DFT results

r2SCAN+D3 gives Se53.3Si18Te28.7 glass (remark: a learned potential made the glass) an energy of formation of -0.163 eV/atom.
r2SCAN+D3 gives Ge0.2Si0.1Te0.7 glass (remark: a learned potential made the glass) an energy of formation of 0.0392 eV/atom.
DFT (r2SCAN) gives Si0.64Ta0.36O2.18 glass (remark: a learned potential made the glass) an energy of formation of -2.923 eV/atom.
DFT (r2SCAN) gives Si0.94La0.06O1.97 glass (remark: a learned potential made the glass) an energy of formation of -2.97 eV/atom.
r2SCAN+D3 gives Si0.2Te0.8 glass (remark: a learned potential made the glass) an energy of formation of 0.0500 eV/atom.
r2SCAN+D3 gives Ge18S70.5Te11.5 glass (remark: a learned potential made the glass) an energy of formation of -0.115 eV/atom.
r2SCAN+D3 predicts that Ge15S85 glass (remark: a learned potential made the glass) has an energy of formation of -0.0877 eV/atom.
r2SCAN+D3 predicts that As27Ge18Sb13Se7.6Te34.4 glass (remark: a learned potential made the glass) has an energy of formation of 0.0376 eV/atom.
DFT (r2SCAN) predicts that Si0.72Al0.28OxNy glass (N/(N+O) = 0.33) (remark: a learned potential made the glass) has an energy of formation of -2.245 eV/atom.
DFT (r2SCAN) gives La0.6Si0.4O1.7 glass (remark: a learned potential made the glass) an energy of formation of -3.429 eV/atom.
DFT (r2SCAN) predicts that amorphous Si57Ta43 oxynitride with 12% N (remark: a learned potential made the glass) has an energy of formation of -2.642 eV/atom.
r2SCAN+D3 gives Sb12Se58.5Si10Te19.5 glass (remark: a learned potential made the glass) an energy of formation of -0.135 eV/atom.